Calculated properties

We ran transition-state theory on RPBE//r²SCAN+rVV10 on the reaction Si-H* + ZrCl4 → Si-ZrCl3* + HCl (ligand exchange on a hydrogen-ended surface) on Si(111):H (one H per top-layer Si) (1.15 nm² cell) (remark: not checked against measurements) and found that its base-10 logarithm of the forward reaction rate (s⁻¹ per vacant site) for the gaseous reactant at 1 Torr and 100 °C is -33.0, its base-10 logarithm of the forward reaction rate (s⁻¹ per vacant site) for the gaseous reactant at 1 Torr and 200 °C is -25.7, its base-10 logarithm of the forward reaction rate (s⁻¹ per vacant site) for the gaseous reactant at 1 Torr and 300 °C is -20.9 and its base-10 logarithm of the forward reaction rate (s⁻¹ per vacant site) for the gaseous reactant at 1 Torr and 400 °C is -17.5.